Simulation summary

Crystal  Symmetry  Method  Shear elastic modulus [GPa]  Young's modulus [GPa]
Sc5Sb2Te  Pnma  r2SCAN+rVV10  44  111
CaPtP  I41md  r²SCAN  44  115